{"compound": "NiY3N", "space_group": "Cmcm, orthorhombic", "method": "r2SCAN", "free-carrier plasma frequency [eV]": 2.03, "vF,rms [×10⁵ m/s]": 2.33, "product of electrical resistivity ρ and carrier mean free path λ [×10⁻¹⁶ Ω m²]": 30.0, "min. plasma freq. [eV]": 0.69, "largest principal value of ωp [eV]": 2.58, "best-axis ρλ [×10⁻¹⁶ Ω m²]": 19.0}